Computed values

Calculations on the neutral H_i defect in orthorhombic ordered Rb0.8K0.2I in Immm, orthorhombic (supercell size: 30 atoms) with HSE06 yield a maximum host-atom displacement of 0.114 Å.
With r2SCAN+D3(BJ)-ATM, we obtain for the (001) surface of Sc2InN in Cmcm (4.5 Å film) an E_vac − E_F of 3.21 eV.
With MACE-MPA-0 (machine-learned potential), we obtain for the Ti_Mg defect in bridgmanite (magnesium metasilicate) (on 1 of 8 sublattice sites) an energy of substitution of 0.69 eV.
Calculations on the tetragonal CoPtNi2Al2(110) surface in P4mm, tetragonal (8.0 Å slab) with HSE06 yield a computed bandgap of 0.00 eV.
Calculations on a 2D slab of rhombohedral Bi2S2Te in R-3m, rhombohedral (3 ML) with HISS+SOC yield an ionization energy of 6.48 eV.
Calculations on Y4CoNi3Sn2 in Cm with PET-OMat-S (machine-learned potential) (remark: doubtful: it relaxed to a cell whose proportions differ from the given one's by over 8%) yield an atomic volume of 20.2 Å³ per atom.
With PBEsol+SOC, we obtain for Pb2UCoO6 in Fm-3m (remark: doubtful) a net magnetic moment μ of 0.09 μB/atom.
Calculations on the (10-10) surface of Sr2Ni3 in P-3m1 (14.0 Å film) with HSE06 (remark: doubtful: it includes the strain energy of another functional's geometry) yield a surface formation energy of 1.02 J/m^2.
Calculations on the orthorhombic MgCd2S2Se(100) surface in Imm2, orthorhombic (4.1 Å slab) with mTASK yield a computed lowest direct band-gap energy E_dir of 4.055 eV.
With GAM, we obtain for the neutral v_Se defect (site 5 of 5) in a sheet of VPt2SSe5 (supercell size: 27 atoms) a total spin moment per cell of 2.999 Bohr magnetons and a highest spin magnetic moment among all atomic sites of 1.459 Bohr magnetons.
With MS1, we obtain for Si substituting for N (6-fold site) in ZnWN2 in P63mc (25% Si) a density of electronic states g(E) within roughly 0.4 eV on either side of the Fermi level of 0.331 states/eV per atom.
Calculations on hexagonal Ti3TaC2 in P6_3/mmc, hexagonal with r2SCAN+SOC yield a density of electronic states g(E) within roughly 0.4 eV on either side of the Fermi level of 0.581 states/eV per atom.
With r2SCAN+SOC, we obtain for the neutral Hf_Zr defect in cubic HfZrRuRh in F-43m, cubic (supercell size: 32 atoms) a density of electronic states g(E) within roughly 0.4 eV on either side of the Fermi level of 0.733 states/eV per atom.
With PET-OMAD-S (machine-learned potential), we obtain for the tetragonal ZrMoN(110) surface in P4/nmm, tetragonal (9.0 Å slab) a surface formation energy of 2.07 J/m^2.
Calculations on the Br_Te defect in hexagonal Zr6VTe2 in P-62m, hexagonal (with 25% bromine) with WC yield a density of electronic states g(E) within roughly 0.4 eV on either side of the Fermi level of 0.960 states/eV per atom.
With PBEsol, we obtain for monoclinic Ba3In2BiSb3 in Cm, monoclinic an atomic volume of 35.8 Å³ per atom.